Calculated properties

Th6Si2PTe3 (C2/m) was studied in r2SCAN+rVV10, where its resistivity–mean free path product along the worst axis equals 56.1 ×10⁻¹⁶ Ω m².
KBaCrS4 (P21/m) was studied in r2SCAN+rVV10, where its resistivity–mean free path product along the worst axis equals 288 ×10⁻¹⁶ Ω m² and its transport spin polarization equals 100 %.
Within DFT-r2SCAN, Mn₂Ni₃Pt₃ (Pmmm) is found to have a resistivity–mean free path product along the worst axis of 11.3 ×10⁻¹⁶ Ω m² and a transport spin polarization of 42 %.
Within DFT-r2SCAN, Sr2ZnGeN (P21/m) is found to have a resistivity–mean free path product along the worst axis of 180 ×10⁻¹⁶ Ω m² and a transport spin polarization of -4 %.